Simulation summary

At the r2SCAN+rVV10 level, a C atom (bonded to 2 H, C and S) of intact adsorbed EtSH on hydroxylated wurtzite ZnO(0001) with a bridging OH density of 5.6 × 10¹⁴ cm⁻² (coverage 0.92 × 10¹⁴ cm⁻²) (remark: the slab has an unscreened polarization field; at best metastable, as a reacted form is lower; a bond of the surface opens) shows a bond distance R(C–H) of 1.09 Å, a bonded C–C distance of 1.51 Å, a bond distance R(C–S) of 1.83 Å and a height z (z = 0 at the top heavy atom of the adsorbate-free surface) of 1.9 Å.
At the r2SCAN+rVV10 level, a C atom (bonded to 2 H and 2 C) of intact adsorbed Si(nPr)(OMe)3 on clean (100) surface of TiN (coverage 0.56 × 10¹⁴ cm⁻²) shows a bond distance R(C–H) of 1.10 Å, a min. C-C bond distance of 1.52 Å, a largest bonded C–C distance of 1.54 Å and a height z (z = 0 at the top heavy atom of the adsorbate-free surface) of 2.9 Å.
According to r2SCAN+rVV10, a C atom (in C9H9O3Ru; bonded to 2 H, C and Ru; C-C 1.44 Å, C-Ru 2.21 Å) of the adsorbed product of the step Ru(dmbd)(CO)3 → C9H9O3Ru* + H* (Ru(dmbd)(CO)3 dissociates at a C-H bond of one of the diene's methyls; dmbd = 2,3-dimethylbutadiene) on Pt(111), with a quarter layer of O in fcc hollows (2×2) (coverage 0.94 per nm²) (remark: the program warned about the relaxation's electronic state; the product may have lower forms) has a bond distance R(C–H) of 1.09 Å and a height z (z = 0 at the top heavy atom of the adsorbate-free surface) of 2.2 Å.
At the r2SCAN+rVV10 level, a C atom (bonded to 3 H and Ga; one of 3 alike) of intact adsorbed GaMe3 on bare Ge(100) in the p(2×2) buckled-dimer reconstruction (coverage 0.78 × 10¹⁴ cm⁻²) (remark: at best metastable, as a reacted form is lower) shows a bond distance R(C–H) of 1.09 Å, a bond distance R(C–Ga) of 1.99 Å and a height z (z = 0 at the top heavy atom of the adsorbate-free surface) of 1.8 Å.
At the r2SCAN+rVV10 level, a C atom (bonded to H and 2 C; one of 5 alike) of intact adsorbed aniline on Al2O3(0001) (α phase, hydroxylated, terminal OH: 5.1 nm⁻², bridging OH: 5.1 nm⁻²) (coverage 0.73 × 10¹⁴ cm⁻²) (remark: at best metastable, as a reacted form is lower; a bond of the surface opens) shows a bond distance R(C–H) of 1.08 Å, a bonded C–C distance of 1.39 Å and a height z (z = 0 at the top heavy atom of the adsorbate-free surface) of 2.6 Å.
According to r2SCAN+rVV10, a C atom (bonded to H and 2 C) of intact adsorbed 2,2,6,6-tetramethyl-3,5-heptanedione (enol) on clean Cu(111) (coverage 0.67 × 10¹⁴ cm⁻²) has a bond distance R(C–H) of 1.08 Å, a min. C-C bond distance of 1.38 Å, a largest bonded C–C distance of 1.42 Å and a height z (z = 0 at the top heavy atom of the adsorbate-free surface) of 3.8 Å.
According to r2SCAN+rVV10, a C atom (in CHO2; bonded to H and 2 O) of the adsorbed product of the step NH2* + HCOOH → O2CH* + NH3 on (10-10) face of beta-Si3N4 bearing 4.5 NH2 and 4.5 NH species per square nanometre (coverage 0.76 × 10¹⁴ cm⁻²) (remark: the product may have lower forms) has a bond distance R(C–H) of 1.10 Å, a shortest C–O bond of 1.21 Å, a maximum C–O bond length of 1.32 Å and a height z (z = 0 at the top heavy atom of the adsorbate-free surface) of 0.7 Å.
At the r2SCAN+rVV10 level, a C atom (bonded to 3 H and N; one of 4 alike) of intact adsorbed W(NtBu)2(NMe2)2 on clean Ru(0001) (coverage 0.63 × 10¹⁴ cm⁻²) (remark: partly dissociated, with a bond stretched by over 18%; at best metastable, as a reacted form is lower) shows a bond distance R(C–H) of 1.10 Å, a bond distance R(C–N) of 1.45 Å and a height z (z = 0 at the top heavy atom of the adsorbate-free surface) of 3.3 Å.
At the r2SCAN+rVV10 level, a C atom (in C6H6N; bonded to H and 2 C; one of 5 alike) of reacted aniline (split into C7H9N (with CH3 from the slab, with no bond to the surface) and H (on O)) on low-cristobalite SiO2(101) covered with OCH3 at an areal density of 4.9 nm⁻² (coverage 0.61 × 10¹⁴ cm⁻²) (remark: other products may be lower) shows a bond distance R(C–H) of 1.08 Å, a min. C-C bond distance of 1.39 Å, a largest bonded C–C distance of 1.40 Å and a height z (z = 0 at the top heavy atom of the adsorbate-free surface) of 2.9 Å.
According to r2SCAN+rVV10, a C atom (in CH3; bonded to 3 H, and to 3 Co of the surface) of the adsorbed product of the step NMe2* → NMe* + CH3* (earlier: NMe2 is adsorbed alone) on clean Co(0001) (coverage 1.19 × 10¹⁴ cm⁻²) (remark: the product may have lower forms) has a bond distance R(C–H) of 1.11 Å, a shortest C–Co bond length to the surface of 2.15 Å, a longest C–Co(surf) bond length of 2.18 Å and a height z (z = 0 at the top heavy atom of the adsorbate-free surface) of 1.7 Å.
According to r2SCAN+rVV10, a C atom (bonded to 2 H, C and Al; one of 3 alike) of intact adsorbed AlEt3 on AlN(0001), with NH2 on three in four of the top Al atoms and NH3 on the rest (coverage 1.00 per nm²) (remark: the slab has an unscreened polarization field) has a bond distance R(C–H) of 1.10 Å, a bonded C–C distance of 1.53 Å, a bond distance R(C–Al) of 2.00 Å and a height z (z = 0 at the top heavy atom of the adsorbate-free surface) of 2.9 Å.
At the r2SCAN+rVV10 level, a C atom (bonded to 3 H and C; one of 6 alike) of intact adsorbed W(NtBu)2(NMe2)2 on hydroxylated monoclinic HfO2(-111), with 2.3 terminal OH and 2.3 bridging OH per nm² (coverage 0.57 per nm²) (remark: at best metastable, as a reacted form is lower) shows a bond distance R(C–H) of 1.09 Å, a bonded C–C distance of 1.53 Å and a height z (z = 0 at the top heavy atom of the adsorbate-free surface) of 3.7 Å.